Calculated properties

PET-OMat-S (machine-learned potential) predicts that NiW (space group Pm-3m) (remark: doubtful: the cell is unstable against strain in DFT) has an elastic stiffness coefficient c11 of 128.9 GPa, an elastic stiffness coefficient c12 of 304.7 GPa and an elastic stiffness coefficient c44 of 66.48 GPa.
GGA-PBEsol gives ZrPdAuTl (space group F-43m) an atomic volume of 18.5 A^3/atom.